## monoclinic NiIr3Sb8 (P2/m)
r2SCAN meta-GGA results
maximum ρλ over the transport axes: 48.2 ×10⁻¹⁶ Ω m²

## Y4NSeS2 (P2/m)
r2SCAN meta-GGA results
maximum ρλ over the transport axes: 34.7 ×10⁻¹⁶ Ω m²

## triclinic Ag5Br5Cl2 (P-1)
r²SCAN+rVV10 results
maximum ρλ over the transport axes: 770 ×10⁻¹⁶ Ω m²
spin polarization of the current: -5 %

## monoclinic Hf6Ni2N (C2/m)
r2SCAN meta-GGA results
maximum ρλ over the transport axes: 33.2 ×10⁻¹⁶ Ω m²

## tetragonal YSc2AlN (P4/mmm)
r2SCAN meta-GGA results
maximum ρλ over the transport axes: 22.3 ×10⁻¹⁶ Ω m²

## BaAuGa2Si (Imm2)
r2SCAN meta-GGA results
maximum ρλ over the transport axes: 27.2 ×10⁻¹⁶ Ω m²

## Sc3Au4Ge2Si2 (Immm)
r2SCAN meta-GGA results
maximum ρλ over the transport axes: 67.8 ×10⁻¹⁶ Ω m²

## hexagonal Ta3GaB2 (P6_3/mmc)
r2SCAN meta-GGA results
maximum ρλ over the transport axes: 25.6 ×10⁻¹⁶ Ω m²

## monoclinic Pt7In3 (C2/m)
r2SCAN meta-GGA results
maximum ρλ over the transport axes: 24.2 ×10⁻¹⁶ Ω m²

## rhombohedral CeAg3Cl8 (R-3m)
r²SCAN+rVV10 results
maximum ρλ over the transport axes: 219 ×10⁻¹⁶ Ω m²
spin polarization of the current: -100 %

## monoclinic Zr2Rh3Al9 (C2/c)
r2SCAN meta-GGA results
maximum ρλ over the transport axes: 137 ×10⁻¹⁶ Ω m²

## orthorhombic Co2Ir (Immm)
r2SCAN meta-GGA results
maximum ρλ over the transport axes: 7.81 ×10⁻¹⁶ Ω m²
spin polarization of the current: 12 %

## tetragonal SrCa2AuN (P4/mmm)
r2SCAN meta-GGA results
maximum ρλ over the transport axes: 23.1 ×10⁻¹⁶ Ω m²

## trigonal Y3SbSe2 (P-3m1)
r²SCAN+rVV10 results
maximum ρλ over the transport axes: 24.7 ×10⁻¹⁶ Ω m²

## orthorhombic FePd4Ag (Pmmm)
r2SCAN meta-GGA results
maximum ρλ over the transport axes: 16.3 ×10⁻¹⁶ Ω m²
spin polarization of the current: 41 %

## Co3In2S2 (R-3m)
r2SCAN meta-GGA results
maximum ρλ over the transport axes: 401 ×10⁻¹⁶ Ω m²